Simulation summary

Compound; Symmetry; System; Method; Remark; Result
Y2CaO4; Fd-3m, no. 227; -; PBEsol; -; "mass per unit volume 4.306 g/cm^3; average nearest-neighbor distance ⟨dNN⟩ 2.271 Å; unit-cell parameter a 9.545 Å; average nearest-neighbor distance at the 6-coordinate Y site 2.269 Å"
Ni4ZrHf2Si4; Immm, no. 71; -; MACE-MPA-0 (machine-learned potential); -; atomic volume 14.2 Å^3/atom
Be2Si2P3As; Fmm2; P1 order with 67% unlike pairs; PET-OMat-S+D3(BJ) (machine-learned potential); -; ΔE relative to the C2 configuration 4.481 meV per atom
CoRh3Sb4S4; R3; -; LDA; doubtful: it includes the strain energy of another functional's geometry; E_f -0.66 eV per atom
cubic Laves phase Al2La; Fd-3m, no. 227; -; MACE-MPA-0 (machine-learned potential); -; atomic volume 22.4 Å^3/atom
Bi3Sr4Li4Sb; I4mm, no. 107; -0.75% axial strain in the [100] direction; BLYP+D3(BJ); doubtful; CBM effective mass 0.51 m0
MgLaNi2Ga2; P-3m1; -; HSE06; doubtful: it includes the strain energy of another functional's geometry; E_f -0.52 eV per atom
AuUCsSe3; Cmcm, no. 63; -; LDA; -; "average DOS within approximately ±0.4 eV of the Fermi level 1.103 states/eV per atom; spin polarization near EF 97.56 %; maximum local spin moment 2.040 μ_B"